Simulation summary

Pd4NiAl5 (space group P4/mmm) by PBEsol => electronic density of states near the Fermi level (within about 0.2 eV) 0.326 states/eV per atom, Hill shear modulus 60.50 GPa, polycrystalline Young's modulus (Hill) 162.4 GPa, C11 214.2 GPa, C12 143.6 GPa, C13 155.1 GPa
NaBa3BiO6 (space group R-3c), N substituting for O, 1 in 24 by r2SCAN => energy of substitution 5.1 eV
HgZn$_4$S$_4$Se (space group Cm), neutral S monovacancy (site 1 of 4), 30-atom cell, μ$_i$ = μ$_i$(pure element) by HSE06 (remark: doubtful: it includes the strain energy of another functional's geometry) => defect formation enthalpy ΔH$_f$ 3.8 eV
HgTeCl (space group P$\bar{1}$) by r2SCAN+D3(BJ) => computed electronic band gap 0.9 eV
La$_2$ScRh$_4$P$_3$ (space group P$\bar{4}$m2), Sb at the P position (8-fold site), on 1 of 12 sublattice sites by SevenNet-0 (machine-learned potential) => energy of substitution 0.3 eV
MgSnBi2 (space group I-42d), (110) slab, 9.5 Å slab by HSE06 => computed E$_g$^dir 0.967 eV
PdCd, (110) surface slab, ~11 Å thick by r2SCAN => electronic density of states near the Fermi level (within about 0.2 eV) 0.401 states/eV per atom
AgCuIn$_2$Te$_4$ (space group I$\bar{4}$2m), (1 0 0) face, 9.5 Å thick by HSE06 => computed electronic band gap 1.0 eV
Ti$_4$Co$_3$ (space group P6$_3$/m), (0001) face, 10.5 Å thick by MS-B86bl => E$_{vac}$ − E$_F$ 3.9 eV
LaCrCl$_2$F$_4$ (space group I4/mmm) by HSE06 => computed electronic band gap 4.1 eV
L10 VIr (space group P4/mmm), Nb at the Ir position, on 1 of 16 sublattice sites by r2SCAN => cell parameter a 2.753 Å, cell parameter along the c axis 3.646 Å, average bond length at the dopant site (12 nearest neighbors) 2.787 Å, atomic volume change ΔΩ/Ω$_0$ 1.294 %
Cu2ZnSnO4 (space group Pmm2), In substituting for Cu (site 1 of 2), 1 in 8 by r2SCAN+D3(BJ) (remark: doubtful: the cells may differ in a second way, such as a distortion that only some of them made, so their differences needn't come from the stated change) => electronic density of states near the Fermi level (within about 0.4 eV) 0.162 states/eV per atom